- As3Bi5 (R3m), constrained to the Sb5As3 lattice: DFT (PBE) mean nearest-neighbour distance 2.842 angstrom, d_avg (Bi site to first-shell neighbours) 3.041 angstrom
- As2SrZn2 (P-3m1), constrained to the SrMn2As2 lattice: DFT (PBEsol) mean nearest-neighbour distance 2.534 angstrom, mean bond length between the Zn site and its 4 nearest neighbours 2.453 angstrom